DFT results

Crystal  Functional  Result
gas-phase ligand-exchange reaction TiI4 + In(CH3)3 → Ti(CH3)I3 + In(CH3)2I  ωB97X-D3(BJ)  interatomic distance R(Ti-C) of the newly created bond in the first product 2.01 angstrom; MBO(Ti–C) for the new bond in the first product 1.23; first product's Hirshfeld charge on titanium 0.27 e; interatomic distance R(In-I) of the newly created bond in the second product 2.66 angstrom; In-I Mayer BO (bond formed, product 2) 0.98; q(In) (Hirshfeld, second product) 0.56 e
the gas-phase insertion Ti(CH3)2Cp2 + SiCl2 → Ti(SiCl2CH3)(CH3)Cp2  ωB97X-D3(BJ)  r_Ti–C (broken bond, product geometry) 3.80 angstrom; Mayer bond order (MBO) of the cleaved Ti–C bond in the product 0.00; interatomic distance R(Ti-Si) of the newly created bond in the product 2.48 angstrom; Mayer bond index for the Ti-Si bond formed in the product 0.82; interatomic distance R(Si-C) of the newly created bond in the product 1.87 angstrom; Mayer bond index for the Si-C bond formed in the product 1.17